Simulation summary

Formula  Symmetry  System  Theory  Remark  Interstitial Ar–vacancy binding energy without zero-point correction (positive = attractive) [eV]  Ar–vacancy binding energy (relative to interstitial Ar, positive for attraction, with r2SCAN ZPE correction) [eV]
OsAl  Pm-3m  bound Ar–vacancy pair, with the vacancy on the Os site,, 8 Al and 6 Os around the argon atom  RPBE on rescaled r2SCAN geometries  not checked against measurements; the small cell strains the interstitial, raising its energy  6.26  6.28